Simulation summary

| Formula | Space group | Case | Method | Result | measured |
|---|---|---|---|---|---|
| Pb$_2$ThGe$_2$O$_8$ | C2/m, monoclinic | - | r2SCAN+rVV10 | cell volume per atom 14.5 Å³ per atom | - |
| lithium beryllium selenide (Li$_2$Be$_2$Se$_3$) | R$\bar{3}$m, rhombohedral | - | HSE06+D3 | cell volume per atom 17.4 Å³ per atom | - |
| orthorhombic SiS$_2$ | Ibam, orthorhombic | gap: G0W0 | the Bethe-Salpeter equation (on r2SCAN's bands) | BSE binding energy of the lowest singlet exciton 0.982 eV; energy of the first bright exciton relative to the lowest singlet exciton 844 meV; energy difference ΔE between the first non-dark singlet state and the lowest singlet state 831 meV; total oscillator strength of the lowest bright exciton 0.22 per nm³; oscillator strength of the first bright exciton along its strongest polarization direction 0.7 per nm³; ΔE$_{ST}$ 222.0 meV | - |
| thallium antimonide (TlSb) | Fm$\bar{3}$m, cubic | wavelength: 633, thickness: 10 | PBEsol | chroma 1; total solar absorptance of a smooth, flat surface 10 %; visible light transmission (VLT) at 10 nm film thickness 22 %; hyperbolic window width ΔE 0.00 eV; polarization-dependent reflectance difference (633 nm) 0 points | - |
| ZrGa3 | Pm-3m | - | r2SCAN | net spin moment 0.00 μB/atom | - |
| potassium mercury arsenide (K$_4$HgAs$_2$) | R$\bar{3}$m, rhombohedral | - | r2SCAN, of the electrons alone, at long wavelengths | double refraction 0.504; refractive index (RI) 2.176 | - |
| intermetallic MgIr$_2$Sn | Fm$\bar{3}$m, cubic | - | r2SCAN | formation enthalpy -0.37 eV/atom | - |
| UO$_2$(SO$_3$) | P2$_1$/m, monoclinic | - | r2SCAN | formation enthalpy -2.35 eV/atom | UO2(SO3) (phase not stated): formation enthalpy -1661 kJ/mol (298.15 K, solution calorimetry) |